Formula	Symmetry	Case	lab value	Functional	Remark	net magnetic moment μ [μ_B/atom]
Sc$_{2}$CrAuC	No. 123	under 4 GPa	-	LDA	-	0.3
CoPdNi$_{4}$	No. 10	-	-	r²SCAN	-	0.9
VGaF6	R-3	-	-	TM	-	0.2
TaPd$_{2}$Ni	No. 123	(001)-plane biaxial strain: -3.6%, cell clamped out of plane	-	r²SCAN+rVV10	-	0.2
GdRbO$_{2}$	No. 166	-	-	HSE12s	-	1.8
RuNiCu	P4mm	-	-	HSE06	doubtful: it relaxed to a cell whose proportions differ from the given one's by over 8%	0.9
manganese selenide	No. 36	-	-	PBEsol+U	-	0.0
MnIn	No. 191	-	-	PBEsol	-	1.4
MgMnPt$_{2}$	No. 47	under 4.5 GPa	-	rSCAN	-	0.0
Cs$_{2}$MoF$_{5}$	No. 123	-	-	WC	not the ground state	0.4
SrFeN	No. 129	-	-	WC	-	1.0
MnPd2PtO6	Cmmm	+0.75% biaxial strain in the (001) plane	-	HSE06	-	0.5
Ba$_{3}$Mn$_{2}$O$_{5}$	No. 71	same cell size and shape as Ba$_{3}$Cu$_{2}$O$_{5}$	-	r²SCAN	-	0.7
Li3RhO4	Cmmm	+2% biaxial strain in the (010) plane	-	PBEsol	-	0.0
Sr$_{4}$MnCuO$_{6}$	No. 12	-	-	r²SCAN	-	0.3
L12 CrPt3	Pm-3m	+1.5% biaxial strain in the (001) plane	unstrained CrPt3 (Cu3Au type, Pm-3m): saturation moment per atom = 0.545 μB (0 K, ordered state)	r²SCAN+SOC	-	0.8